DFT (PBEsol) run on Y2Fe2CSn2 in C2/m finished: density of states within about 0.2 eV of the Fermi level = 0.619 states/eV per atom, shear modulus (Hill average) = 48.38 GPa, Young's modulus (Hill average) = 125.8 GPa, Poisson's ratio (Hill average) = 0.300, longitudinal speed of sound in a polycrystal = 4.888 km/s, transverse speed of sound in a polycrystal = 2.613 km/s
HSE06 hybrid DFT run on (1 0 0) CaRuNiSi2 surface in I-4m2, 5.9 Å film finished: work function = 4.2 eV
PBEsol+DMFT run on CrGaAl2 in I4/mmm, Fe substituting for Cr, 1 in 8 finished: largest lasting moment of a d shell in the paramagnet = 1.832 μB, largest instantaneous moment of a d shell = 2.563 μB
DFT (PBEsol) run on (0 1 0) Mg2PtPd3 surface in Cmmm, 12.1 Å film finished: theoretical band gap = 0.0 eV
SOGGA run on (0 0 1) NaMoF6 surface in Fm-3m, 4.2 Å film finished: electron affinity = 5.0 eV
DFT (PBEsol) run on Cd7BiSe8 in P-4m2, far pair (remark: doubtful: the cell, or its vacuum, may be too small for this result) finished: interaction energy of the pair (negative for attraction) = 0.157 eV
r2SCAN meta-GGA run on NbRh in Pmma, Co replacing Rh (site 2 of 2), 1 in 12 finished: density of states within about 0.4 eV of the Fermi level = 0.871 states/eV per atom
mBEEF run on Ti3CrAl2C2 in P3m1, neutral Ti vacancy (site 1 of 3), 32-atom cell finished: density of states within about 0.4 eV of the Fermi level = 0.431 states/eV per atom, spin polarisation near the Fermi level = 11.36 %, largest spin moment on one atom = 1.956 μB
DFT-LDA run on GeBi4STe6 in P-3m1, Cl replacing Te (site 3 of 3), 1 in 18 finished: theoretical widest gap near the Fermi level = 0.257 eV, theoretical gap between filled and empty levels = 0.000 eV
DFT (PBEsol) run on (0 0 1) IrPTe surface in P213, 12.0 Å film finished: surface energy = 1.3 J/m²
DFT (PBEsol) run on Zn3Hg4STe6 in Cm finished: formation energy = -0.3 eV per atom
r2SCAN meta-GGA run on Ti3SiO in Cmcm finished: volume = 13 Å³ per atom
LAK run on Ta2V2GeSi in P4mm, Sb replacing Ge, 1 in 4 (remark: doubtful: it includes the strain energy of another functional's geometry) finished: substitution energy = 1.8 eV
DFT (PBEsol) run on (1 0 1) CaPd4Sn2 surface in I4/mcm, 8.7 Å film finished: work function = 4.2 eV
DFT-LDA run on InSb5Te9 in P3m1, neutral Te vacancy defect (site 5 of 9), 45-atom cell finished: theoretical gap between filled and empty levels = 0.000 eV
BEEF-vdW run on Ca2Sn2AsP, (110) film, about 12 Å thick finished: density of states within about 0.2 eV of the Fermi level = 0.288 states/eV per atom
N12 run on PbTi2SnO6 in Amm2 finished: volume = 13 Å³ per atom
MEAM (force field) run on (0001) Ir surface in P63/mmc, 4.4 Å film finished: surface energy = 2.8 J/m²
HSE06 hybrid DFT run on (1 0 0) Ta2NbMo5 surface in I4/mmm, 4.5 Å film finished: theoretical band gap = 0.0 eV
r²SCAN+SOC run on (0 0 1) ScPtGe surface in Pnma, 3.7 Å film finished: work function = 3.2 eV
DFT (PBEsol) run on Ta2Pd4Au3 in C2/m finished: lowest optical phonon at the zone centre (negative if imaginary) = 77.41 cm⁻¹
DFT (PBEsol) run on (0 1 0) In3Ga2PSb4 surface in Imm2, 8.8 Å film finished: ionization energy = 4.5 eV
LDA+U run on NiBi2F8, Sn substituting for Bi in a sheet, 1 in 6 (remark: not the ground state; doubtful) finished: electron affinity = 6.4 eV
HSE06 hybrid DFT run on (0 1 0) PbSnSSe surface in Cm, 8.5 Å film finished: mean distance to the nearest neighbour = 2.670 Å, distance between the film's outermost nuclei = 6.752 Å, shortest distance between two atoms = 2.488 Å